Simulation summary

formula  space group  case  functional  E_surf [J m-2]
LuRhBi  #216  (110) slab  r2SCAN+rVV10  1.3
K2Cu3Se3  #129  (001) slab  DFT (PBE)  0.1
NaCa4HO4  #87  (001) slab  r2SCAN+rVV10  0.8
YRu2Ge2  #139  (001) slab  r2SCAN+rVV10  1.5
TmCu2Si2  I4/mmm  (103) surface  DFT (r2SCAN)  1.4
BaPtSbH  #156  (01-11) slab  r2SCAN+rVV10  0.7
CaThIr  #216  (331) slab  r2SCAN+rVV10  1.0
AcGaSi  #187  (21-31) slab  DFT (r2SCAN)  0.9